First-principles data

At the DFT-r2SCAN level, neutral interstitial K in K₃BaSe₂Cl (space group P4/mmm, no. 123) (28-atom cell, from the pure elements) (remark: doubtful: it includes the strain energy of another functional's geometry) shows a formation energy E_f of 1.01 eV. According to DFT-PBE, YNbMo₄ (space group F4̄3m, no. 216) has a DOS near EF (about ±0.4 eV) of 0.651 states/eV per atom. According to r²SCAN+D3(BJ), neutral antisite S on the Se sublattice (next to 2 Hf and 1 Zr) in ordered Hf₀.₅Zr₀.₅SSe (space group Pm, no. 6) (24-atom cell, from the pure elements) has a formation energy E_f of -0.46 eV. According to DFT-PBE, TiNiSi₂ (100) (space group Pmn2₁, no. 31) (5.7 Å film) has a vacuum work function of 4.39 eV.